{"formula": "Cu2Al3", "sg": "P-3m1", "case": "unsupported 0.82-nm-thick nanosheet with (11-20) faces, made, 4-layer slab", "xc": "RPBE on rescaled r2SCAN geometries", "remark": "this method missed its lab check on elements' work functions", "work function [eV]": 4.38}
{"formula": "bare Au(111) following oxygen adsorption, 6.9 × 10¹⁴ cm⁻² O added", "case": "0.87 nm² surface cell", "xc": "RPBE//r2SCAN+rVV10", "remark": "a rebuilt layer, which a real surface needn't reach; r2SCAN+rVV10 missed its lab check on level shifts", "work function [eV]": 6.09, "change in work function from the unmodified surface [eV]": 1.10}
{"formula": "Pt2Si", "sg": "I4/mmm", "case": "unsupported Ø 0.46 nm nanowire with [110] axial orientation, made, Pt4Si2 per period, 6 atoms in total", "xc": "PBEsol on rescaled r2SCAN geometries", "remark": "this method missed its lab check on elements' work functions; partly reconstructed from the ideal cut", "work function [eV]": 4.85}
{"formula": "layer of F adatoms on the (100) surface of Ir", "case": "surface cell area 1.19 nm²", "xc": "rev-vdW-DF2", "remark": "a forced packing, past saturation", "work function (23.5 per nm²) [eV]": 8.17, "mean Bader charge per adsorbate (23.5 per nm²) [e]": -0.44}
{"formula": "bare Ag(111) following sulfur adsorption, 10.4 × 10¹⁴ cm⁻² S added", "case": "0.86 nm² surface cell", "xc": "r2SCAN+rVV10", "remark": "a rebuilt layer, which a real surface needn't reach; this method missed its lab check on level shifts", "work function [eV]": 5.24, "change in work function from the unmodified surface [eV]": 0.73}
{"formula": "adlayer of cod on Al/Cu-terminated η2-CuAl(001) (axes b < c < a)", "case": "1.48 nm² cell, cod: 1,5-cyclooctadiene", "xc": "rev-vdW-DF2", "work function (0.7 per nm²) [eV]": 4.24, "mean Bader charge per adsorbate (0.7 per nm²) [e]": -1.29, "work function (1.4 per nm²) [eV]": 4.37, "mean Bader charge per adsorbate (1.4 per nm²) [e]": -1.27, "work function (2.0 per nm²) [eV]": 4.46, "mean Bader charge per adsorbate (2.0 per nm²) [e]": -1.27}
{"formula": "TiSi2", "sg": "Fddd", "case": "unsupported 3.1-nm-thick nanosheet with (111) faces, made, a < b < c setting, 50 atomic planes, Si-terminated top and bottom, as-cut spacing of 0.28 Å to the next Si plane", "xc": "RPBE on rescaled r2SCAN geometries", "remark": "this method missed its lab check on elements' work functions; partly reconstructed from the ideal cut", "work function [eV]": 4.87}
{"formula": "adlayer of MeCp on Al-terminated D023-ZrAl3(110)", "case": "surface cell area 1.47 nm²", "xc": "rev-vdW-DF2", "work function (2.7 per nm²) [eV]": 3.78, "mean Bader charge per adsorbate (2.7 per nm²) [e]": -0.79, "work function (4.1 per nm²) [eV]": 3.99, "mean Bader charge per adsorbate (4.1 per nm²) [e]": -0.72, "work function (4.8 per nm²) [eV]": 3.95, "mean Bader charge per adsorbate (4.8 per nm²) [e]": -0.81}
{"formula": "CuAl2", "sg": "I4/mcm", "case": "unsupported 3.11-nm-thick nanosheet with (110) faces, made, 29-atomic-layer slab with two Al-terminated surfaces, each cleaved 1.35 Å above the underlying Al layer, top side carrying an ordered O adlayer of 4.9 × 10¹⁴ atoms/cm²", "xc": "r2SCAN", "remark": "this method missed its lab check on elements' work functions", "work function (mean of the top and bottom faces) [eV]": 4.43}
{"formula": "CoSi", "sg": "P2_13", "case": "unsupported 0.76-nm-thick nanosheet with (111) faces, made, asymmetric 12-layer slab, Co-terminated top cut 0.71 Å above the underlying Si layer, ordered N adlayer of 3 atoms nm⁻² on top", "xc": "PBEsol on rescaled r2SCAN geometries", "remark": "this method missed its lab check on elements' work functions", "work function (mean of the top and bottom faces) [eV]": 5.21}
{"formula": "Al3Hf", "sg": "I4/mmm", "case": "unsupported Ø 0.94 nm nanowire with [001] axial orientation, made, D0_22, 36-atom repeat unit (Al27Hf9)", "xc": "PBEsol on rescaled r2SCAN geometries", "remark": "this method missed its lab check on elements' work functions; partly reconstructed from the ideal cut; a lower structure may have been missed", "work function [eV]": 4.10}
{"formula": "CH* on Rh(100)", "case": "surface cell area 1.16 nm²", "xc": "rev-vdW-DF2", "work function (10.3 per nm²) [eV]": 4.09, "mean Bader charge per adsorbate (10.3 per nm²) [e]": -0.37, "work function (12.0 per nm²) [eV]": 3.96, "mean Bader charge per adsorbate (12.0 per nm²) [e]": -0.35, "work function (13.8 per nm²) [eV]": 3.83, "mean Bader charge per adsorbate (13.8 per nm²) [e]": -0.34}
{"formula": "Os", "sg": "P63/mmc", "case": "free-standing 1.08 nm thick (0001) film, 5 atomic layers, with 7.7 F atoms/nm² adsorbed in an ordered layer on the top face", "xc": "PBEsol on rescaled r2SCAN geometries", "remark": "this method missed its lab check on elements' work functions", "work function (mean of the top and bottom faces) [eV]": 6.13}
{"formula": "Mo3Si", "sg": "Pm-3n", "case": "unsupported 0.18-nm-thick nanosheet with (100) faces, made, 1 atomic layer, Mo/Si termination on both faces", "xc": "RPBE on rescaled r2SCAN geometries", "remark": "this method missed its lab check on elements' work functions; partly reconstructed from the ideal cut", "work function [eV]": 3.91}
{"formula": "S-covered TiN(100) at a coverage of 2.8 S atoms/nm², starting from the clean surface", "case": "0.71 nm² surface cell", "xc": "rev-vdW-DF2//r2SCAN+rVV10", "remark": "a rebuilt layer, which a real surface needn't reach", "work function [eV]": 5.88, "change in work function from the unmodified surface [eV]": 2.69}